compound	symmetry	functional	G [GPa]	Young modulus [GPa]
Mg4Se3S	R3m	r2SCAN	18	50
SrCaMgP$_2$	Cmc2$_1$, #36	r²SCAN+rVV10	34	84
YPo	Fm$\bar{3}$m, #225	r2SCAN	15	42
Ca$_4$In$_2$N	I4$_1$/amd, #141	r2SCAN	37	88
ScCuSi	Pnma, #62	r2SCAN	68	172
MnPtTeO$_6$	P$\bar{3}$1c, #163	r²SCAN+U	63	163
Mn6Co5Ge	P3m1	r2SCAN	98	243
Bi$_{10}$Te$_3$	R$\bar{3}$m, #166	r²SCAN+D4	17	43
Ni$_5$GeO$_4$(BO$_3$)$_2$	Pmc2$_1$, #26	r²SCAN+U	79	206
Co$_3$Al$_2$Si$_3$O$_{12}$	Ia$\bar{3}$d, #230	r²SCAN+U	95	244
CeOs$_4$B$_4$	P4$_2$/n, #86	r2SCAN	132	341
TaMo$_7$	Immm, #71	r2SCAN	121	314